HSE06 hybrid DFT run on Zr6PtIn (Pm-3, cubic), neutral platinum-site vacancy, 32-atom cell, from the pure elements (remark: doubtful: it includes the strain energy of another functional's geometry) finished: defect formation energy = 5.49 eV
PBEsol+SOC run on DyMn2Ge2 (I4/mmm, tetragonal) finished: theoretical VBM–CBM gap = 0.00 eV
MACE-MPA-0 (machine-learned potential) run on YScIr (Pnma, orthorhombic), (001) surface, 12.8 Å film finished: surface formation energy = 0.97 J/m²
HSE12s run on Pd6Ag2B (Fm-3m, cubic), (111) surface, 4.6 Å film (remark: doubtful) finished: D(E) averaged from about 0.2 eV below to about 0.2 eV above EF = 0.334 states/eV per atom
HSE03 run on Ba2SrReO6 (C2/m, monoclinic), (010) surface, 11.9 Å film finished: theoretical VBM–CBM gap = 0.00 eV
HSE06 hybrid DFT run on B11 TiAg (P4/nmm, tetragonal), tantalum replacing titanium, 1 in 16 finished: substitutional energy = 0.52 eV
PET-OMAD-S (machine-learned potential) run on YRh4Si2 (P4_2/mnm, tetragonal), neutral yttrium-site vacancy, 28-atom cell, from the pure elements finished: defect formation energy = 4.34 eV
HSE06 hybrid DFT run on Zr2NiP2 (P6_3/mmc, hexagonal), (11-20) surface, 5.6 Å film finished: D(E) averaged from about 0.2 eV below to about 0.2 eV above EF = 0.366 states/eV per atom
r2SCAN+rVV10 run on ScTaCo2Bi2 (Pmn2_1, orthorhombic), (100) surface, 4.3 Å film finished: theoretical VBM–CBM gap = 0.27 eV
DFT (PBEsol) run on ordered Hf0.875Ti0.125C (C2/m, monoclinic), scandium replacing hafnium (site 4 of 4), 14.3% Sc finished: D(E) averaged from about 0.4 eV below to about 0.4 eV above EF = 0.200 states/eV per atom
DFT-LDA run on Zr2TaTe6 (C2/m, monoclinic) (remark: doubtful: it includes the strain energy of another functional's geometry) finished: formation energy from the elements = -0.66 eV/atom
HSE06 hybrid DFT run on MgAl2GeN4 (I-42m, tetragonal), (100) surface, 11.3 Å film finished: theoretical VBM–CBM gap = 0.90 eV
r2SCAN+SOC run on Mg3Y2Cu (P6_3/mmc, hexagonal) (remark: doubtful: it includes the strain energy of another functional's geometry) finished: formation energy from the elements = -0.08 eV/atom
HSEsol run on perovskite CaHfS3, (100) surface, 3.5 Å film finished: CBM depth below vacuum = 4.44 eV
HSE06 hybrid DFT run on BaSr2Zn (P4mm, tetragonal), (110) surface, 8.5 Å film finished: WF = 2.57 eV
DFT (PBEsol) run on In2Al3P3As2 (Cm, monoclinic), (010) surface, 6.1 Å film finished: theoretical VBM–CBM gap = 0.43 eV
DFT (PBEsol) run on Hf4Zr4CN (C2/m) finished: bulk elastic modulus = 129 GPa
r2SCAN+rVV10 run on Sr2CaLaIr (P4/mmm, tetragonal), manganese replacing iridium, 1 in 6 finished: D(E) averaged from about 0.4 eV below to about 0.4 eV above EF = 0.780 states/eV per atom, near-EF spin polarization = -3.30 %, net spin magnetization integrated over the cell = 3.724 μB, maximum local spin moment = 3.927 μB
r2SCAN meta-GGA run on Pb8S5Se3 (P-1), Bi substituting for Se (site 1 of 2), 1 in 6 (remark: doubtful) finished: net spin magnetization integrated over the cell = 0.167 μB, maximum local spin moment = 0.050 μB
SevenNet-l3i5 (machine-learned potential) run on PdAuCu4Al6 (I4/mmm, tetragonal) finished: average volume per atom = 14.1 Å³ per atom
HSE06 hybrid DFT run on PtAg3 (Pm-3m), In substituting for Ag, 1 in 24 finished: D(E) averaged from about 0.4 eV below to about 0.4 eV above EF = 0.197 states/eV per atom
PET-OMAD-S (machine-learned potential) run on Sc3NiAu2 (P4/mmm, tetragonal), cadmium replacing gold, 1 in 8 finished: substitutional energy = 0.96 eV
r2SCAN50 run on BeHg3Te2S2 (Amm2, orthorhombic) (remark: doubtful: it includes the strain energy of another functional's geometry) finished: excess enthalpy over a mechanical mixture of Amm2 BeHg3Te4 and Amm2 BeHg3S4 = 62.08 meV/atom
r2SCAN meta-GGA run on Ca2Ir3AuGe4 (P-4m2, tetragonal), neutral gold-site vacancy, 40-atom cell finished: D(E) averaged from about 0.4 eV below to about 0.4 eV above EF = 0.486 states/eV per atom
HSE06 hybrid DFT run on CsNaTlBi (R3m, rhombohedral) finished: harmonic mean of the directional hole effective masses = 0.355 m₀
DFT (PBEsol) run on AuCu2Sn3 (R-3c, rhombohedral) finished: D(E) averaged from about 0.4 eV below to about 0.4 eV above EF = 0.336 states/eV per atom
r2SCAN+rVV10 run on LaH2I (R-3m, rhombohedral), two-dimensional crystal, 2 layers finished: cleavage energy Ecl = 0.22 J/m²
r2SCAN meta-GGA run on ordered Rb0.2K0.8F (C2/m, monoclinic), (110) surface, 10.8 Å film finished: CBM depth below vacuum = 0.57 eV
r2SCAN meta-GGA run on TaRu2RhAl2 (P4mm, tetragonal), neutral rhodium-site vacancy (site 1 of 2), 48-atom cell finished: mean radial shift ⟨Δr⟩ of the defect's first neighbours (negative if inward) = -0.008 Å, maximum atomic displacement in the host lattice = 0.101 Å
HSE06 hybrid DFT run on Ti3AlO (Cmcm, orthorhombic), (110) surface, 5.8 Å film (remark: doubtful: it includes the strain energy of another functional's geometry) finished: surface formation energy = 2.14 J/m²
HISS run on NaSnF2Cl (P21/m) finished: theoretical widest band gap in the vicinity of the Fermi level = 5.078 eV, theoretical gap between the highest occupied and lowest unoccupied levels = 5.078 eV
r2SCAN meta-GGA run on Nb2Mo8CuPtAl4 (Cm, monoclinic) finished: D(E) averaged from about 0.4 eV below to about 0.4 eV above EF = 0.550 states/eV per atom, excess enthalpy over a mechanical mixture of Pm NbMo4CuAl2 and Pm NbMo4PtAl2 = -9.613 meV/atom